A Re$_\text{Ta}$ center in B1 tantalum monocarbide (1 in 16) was studied in DFT (PBEsol), where its DOS near E$_F$ (about ±0.4 eV) equals 0.325 states/eV per atom.